compound & symmetry & method & lowest optical phonon at the zone centre (negative if imaginary) [cm⁻¹] \\
\hline
O6 Pb2 Ru1 Sr1 & No. 148 & HSE06 & -500.2 \\